Simulation summary

formula; symmetry; system; functional; result
tetragonal Mg₄AuGa; I422; -; AM05; ΔEf -0.27 eV per atom
orthorhombic ZnPt₂In; Pmm2; +1% equibiaxial strain in (010); r²SCAN; volume per atom 16.2 Å³/atom
cubic GaB₃N₄; P4̄3m; -; PBEsol+D4; ε(0) 9.0
orthorhombic B₂NP; Pmn2₁; -; PET-OMAD-S (machine-learned potential); "frequency of the lowest Γ-point optical mode (negative values denote imaginary frequencies) 230.6 cm^-1; average κL at 300 K 88.19 W/(m·K); κl,avg (300 K, no isotope scattering) 94.18 W/(m·K)"